DFT results

When Pt(MeCp)Me3 adsorbed on Si(100)-(2×1), with one OH and one H on each dimer, and every OH on the same side of the row (undissociated, 0.85 molecules/nm²) is calculated with r2SCAN+rVV10 (remark: not checked against measurements), the adsorption energy (negative if bound) is -0.66 eV.